Computed values

Compound; Method; Remark; Adatom adsorption energy E_ads (gas-phase atom as zero, negative if bound) [eV]
Ti/W(110) (single adatom, 3% biaxial compression); RPBE; the same calculation in r2SCAN+rVV10 missed its lab check on metal adatoms; -4.891
a single Bi adatom on Au(100); RPBE; the same calculation in r2SCAN+rVV10 missed its lab check on metal adatoms; -2.793
isolated Cl adatom on clean wurtzite ZnO(10-10); HSE06+D3(BJ)//r2SCAN+rVV10; "not checked against measurements; the program warned about an electronic state"; -1.239
a single Al adatom on Si(111), with one F on each top Si atom; r2SCAN+rVV10; "this method missed its lab check on metal adatoms; may depend on the cell and k-mesh; an idealized termination"; -1.550
a single Mo adatom on Al(111) with Ag in a quarter of its top layer; RPBE; "the same calculation in r2SCAN+rVV10 missed its lab check on metal adatoms; a lower site may have been missed; the adatom is metastable, as it's lower once it enters or rearranges the surface; functionals disagree on its spin; the added element's arrangement is assumed"; -2.388
Na adatom on Rh(100); PBEsol; the same calculation in r2SCAN+rVV10 missed its lab check on metal adatoms; -2.684
W monomer on Cu(100) with a quarter of the first-layer atoms replaced by Ir; RPBE; "the same calculation in r2SCAN+rVV10 missed its lab check on metal adatoms; the adatom is metastable, as it's lower once it enters or rearranges the surface; the adatom is partly embedded, or the surface buckles under it; the added element's arrangement is assumed"; -4.874
Pb adatom on Ir(111); RPBE; the same calculation in r2SCAN+rVV10 missed its lab check on metal adatoms; -3.782
isolated Au atom adsorbed on the basal plane of single-layer 1T-HfSe2; PBEsol; the same calculation in r2SCAN+rVV10 missed its lab check on metal adatoms; -2.071